PBEsol predicts that tetragonal Tl$_2$VI$_5$Br (I4mm) has a magnetic moment of 0.11 μB/atom.

r²SCAN predicts that Pb2MnNSb (P4/mmm) (on the lattice of Pb2CaNSb) has a magnetic moment of 1.01 μB/atom.

vdW-DF2 gives Hf2VS6 (R-3) (at 3 GPa) a magnetic moment of 0.12 μB/atom.

PBEsol predicts that trigonal Hf$_3$Co$_3$Cu$_4$ intermetallic (P3m1) (same cell size and shape as Ti$_3$Co$_3$Cu$_4$) has a magnetic moment of 0.45 μB/atom.

r²SCAN predicts that cubic RhCo$_7$ intermetallic (Fm$\bar{3}$m) (biaxial ε$_∥$ = +3%, (001) plane) has a magnetic moment of 1.77 μB/atom.

vdW-DF2 predicts that orthorhombic Ca$_2$FeO$_3$ (calcium iron oxide) (Immm) has a magnetic moment of 0.33 μB/atom.

MS1 gives monoclinic Ag$_2$InNiF$_8$ (silver indium nickel fluoride) (P2/m) a magnetic moment of 0.08 μB/atom.

PBEsol predicts that hexagonal VPd$_3$ intermetallic (P6$_3$/mmc) (biaxial ε$_∥$ = -0.75%, (0001) plane) has a magnetic moment of 0.25 μB/atom.